[WC] V5B2Si T2 phase, under biaxial strain of +2% in the (001) plane: DOS within ~0.4 eV of EF = 0.516 states/eV per atom
[WC] rhombohedral Pt6HgSn in R-3m: DOS within ~0.2 eV of EF = 0.521 states/eV per atom
[rigid-ion Morse (force field)] Zr3GeO8 in C2/m (remark: without LO-TO splitting): ω_max(Γ) = 955 cm⁻¹
[LDA] AuO2 in Cmcm, -1.5% biaxial strain in the (001) plane: DOS within ~0.2 eV of EF = 0.774 states/eV per atom
[PBEsol] rhombohedral TaAl in R-3m: average volume per atom = 16.9 A^3/atom
[PBEsol] monoclinic ordered SnCd0.5Zn0.5O2 in Pm (remark: doubtful: it includes the strain energy of another functional's geometry): E_form = -1.17 eV/atom
[PBE] cubic CuInIr4O8 in F-43m, +2.4% [110] uniaxial strain: average volume per atom = 12.7 A^3/atom
[LDA] VGaP in P-62m, on the lattice of TaGaP: DOS within ~0.2 eV of EF = 0.832 states/eV per atom